Computed values

With PET-OMAD-S (machine-learned potential), we obtain for Ga2In2N3Sb (Amm2) a volume per atom of 17.3 Å³/atom.

With MACE-MPA-0+D3(BJ) (machine-learned potential), we obtain for Al2Ga3As5 (R3m) a volume per atom of 22.8 Å³/atom.